- gas-phase proton-transfer reaction SiH(CH3)(OH)2 + H2O → SiH(OH)3 + CH4: PW6B95-D3(BJ)//ωB97X-D3(BJ) ΔH_r(T = 298 K) -115.8 kJ/mol
- the gas-phase abstraction SiH(CH3)3 + CF3 → SiH(CH2)(CH3)2 + CHF3: PW6B95-D3(BJ)//ωB97X-D3(BJ) ΔH_r(T = 298 K) -14.1 kJ/mol
- oxidative addition reaction RhCl(PF3) + GeH4 → RhH(GeH3)Cl(PF3) in the gas phase: r2SCAN-D4//ωB97X-D3(BJ) (remark: the same calculation in ωB97M-V missed its lab check on transition metals' reaction enthalpies) ΔH_r(T = 298 K) -206.5 kJ/mol
- gas-phase conversion of MoO2I2 to MoO2(SiCl3)I via silylation by SiHCl3 with release of HI: PBE0-D3(BJ)//ωB97X-D3(BJ) (remark: not checked against measurements; a species has a lower, rearranged form) ΔH_r(T = 298 K) 113.6 kJ/mol
- gas-phase ligand-exchange reaction Sn(CH3)4 + GeH4 → SnH(CH3)3 + GeH3CH3: PBE0-D3(BJ)//ωB97X-D3(BJ) (remark: not checked against measurements) ΔH_r(T = 298 K) -3.4 kJ/mol
- gas-phase ligand-exchange reaction InF3 + GeH4 → InHF2 + GeH3F: PW6B95-D3(BJ)//ωB97X-D3(BJ) (remark: not checked against measurements) ΔH_r(T = 298 K) -40.3 kJ/mol
- gas-phase ligand-exchange reaction GaH(C2H5)2 + AlH3 → GaH2(C2H5) + AlH2(C2H5): r2SCAN-D4//ωB97X-D3(BJ) (remark: not checked against measurements) ΔH_r(T = 298 K) -10.0 kJ/mol
- gas-phase ligand-exchange reaction SiHCl2CH3 + Al(CH3)3 → SiCl2(CH3)2 + AlH(CH3)2: r2SCAN-D4//ωB97X-D3(BJ) (remark: not checked against measurements) ΔH_r(T = 298 K) -13.3 kJ/mol
- gas-phase ligand exchange Pt(CH3)2(1,5-cyclooctadiene) + SiH2Cl2 → PtH(CH3)(1,5-cyclooctadiene) + SiHCl2CH3, cod: 1,5-cyclooctadiene: r2SCAN-D4//ωB97X-D3(BJ) (remark: not checked against measurements) ΔH_r(T = 298 K) -54.8 kJ/mol
- gas-phase abstraction MoH2(EtCp)2 + OH → MoH2(cyclo[C(CHCH3)CHCHCHCH])(EtCp) + H2O: r2SCAN-D4//ωB97X-D3(BJ) (remark: the same calculation in ωB97M-V missed its lab check on transition metals' reaction enthalpies) ΔH_r(T = 298 K) -132.1 kJ/mol
- the gas-phase protolysis SiH2I2 + H2O2 → SiH2IOOH + HI: r2SCAN-D4//ωB97X-D3(BJ) ΔH_r(T = 298 K) -14.9 kJ/mol
- gas-phase oxidative addition Rh(EtCp) + H2O → RhH(EtCp)(OH): r2SCAN-D4//ωB97X-D3(BJ) (remark: the same calculation in ωB97M-V missed its lab check on transition metals' reaction enthalpies) ΔH_r(T = 298 K) -165.0 kJ/mol